Computed values

α-cristobalite SiO₂(101) with 4.9 single silanols per nm² after addition of 0.6 HF per nm², recoil ejection of SiF from the surface, SiF with 3 Si-O bonds to the surface given 27.94 eV of translational energy straight out along the normal, its Si starting 3.13 Å under the highest atom, single run in a 1.63 nm² cell at 0 K; r²SCAN molecular dynamics; gain in potential energy (at 52.11 fs) 18.79 eV; gain in potential energy (at 64.11 fs) 19.51 eV; gain in potential energy (at 79.04 fs) 21.61 eV; gain in potential energy (at 93.93 fs) 23.13 eV; gain in potential energy (at 111.93 fs) 21.22 eV